Simulation summary

[PBE+D3(BJ)] trigonal Hf₃SeS₅ (P31m), isolated sheet, thickness 1 layer: heat of formation = -1.55 eV/atom
[DFT-r2SCAN] tetragonal CoNi₂Si₆ (I4/mmm) (remark: doubtful: it includes the strain energy of another functional's geometry): heat of formation = -0.41 eV/atom
[DFT-PBE] Ge2TeSe, sheet: heat of formation = -0.11 eV/atom
[DFT-r2SCAN] rock-salt GeC (remark: doubtful: it includes the strain energy of another functional's geometry): heat of formation = 1.23 eV/atom